## tetragonal Al$_2$Au$_2$Th (P4/nmm), neutral gold monovacancy (VAu) (4-fold site), 30-site supercell, all Δμ = 0 relative to the elemental phases
PBEsol results
formation energy E$_f$: 2.03 eV

## cubic ordered Mo$_3$Ga$_{0.5}$Al$_{0.5}$ (Pm$\bar{3}$), neutral aluminum on the gallium site (AlGa), 32-site supercell, all Δμ = 0 relative to the elemental phases
PBEsol results
formation energy E$_f$: -0.20 eV

## monoclinic S$_5$Se$_2$Sn$_4$Te (Cm), neutral sulfur monovacancy (VS) (site 4 of 4), 24-site supercell, all Δμ = 0 relative to the elemental phases
PET-OMAD-S (machine-learned potential) results
formation energy E$_f$: 1.37 eV

## tetragonal ordered Mg$_{0.5}$Cd$_{0.5}$Se (I$\bar{4}$2d), neutral magnesium on the cadmium site (MgCd), 32-site supercell, all Δμ = 0 relative to the elemental phases
MACE-MPA-0 (machine-learned potential) results
formation energy E$_f$: -1.25 eV

## trigonal AsGaIn$_2$P$_2$ (P3m1), neutral indium on the arsenic site (InAs), 24-site supercell, all Δμ = 0 relative to the elemental phases
PET-OMAD-S (machine-learned potential) results
formation energy E$_f$: 1.91 eV

## trigonal MoS$_8$TaW$_2$ (P3m1), neutral tantalum interstitial (Ta$_{i}$), 36-site supercell, all Δμ = 0 relative to the elemental phases
optB88-vdW results
remark: doubtful: it includes the strain energy of another functional's geometry
formation energy E$_f$: 2.75 eV

## triclinic ordered WS$_{0.5}$Se$_{1.5}$ (P$\bar{1}$), neutral sulfur monovacancy (VS), 24-site supercell, all Δμ = 0 relative to the elemental phases
PBE+D3(BJ) results
formation energy E$_f$: 3.68 eV

## orthorhombic BN (Cmc2$_1$), neutral boron monovacancy (VB), in-plane strain: +1% biaxial, plane: (11$\bar{2}$0), cell size: 32 atoms, μ_N at the N-rich limit
PBEsol results
formation energy E$_f$: 5.40 eV